Computed values

Zr3NbC4 (zirconium niobium carbide) (space group Cmmm, #65), manganese substitutional on zirconium (site 1 of 2), 1/12 substitution by DFT (r2SCAN) → electronic density of states near the Fermi level (within about 0.4 eV) 0.255 states/eV per atom, spin polarisation near the Fermi level 16.37 %, total magnetic moment per cell 3.442 μ_B, largest local magnetic moment (spin contribution) 3.454 μ_B
Ca2HfZr3Ir4 (space group C222) by DFT (r2SCAN) → electronic density of states near the Fermi level (within about 0.4 eV) 0.623 states/eV per atom, CaHf2Ir2–CaZr2Ir2 mixing energy (I4/mmm endmembers as reference) 1.081 meV per atom
V2Ti2C3N (space group R-3m, #166), neutral nitrogen self-interstitial, 32-atom supercell by DFT (r2SCAN) → electronic density of states near the Fermi level (within about 0.4 eV) 0.371 states/eV per atom
Ta3MoAs3P (space group Cm) by rev-vdW-DF2 → electronic density of states near the Fermi level (within about 0.4 eV) 0.378 states/eV per atom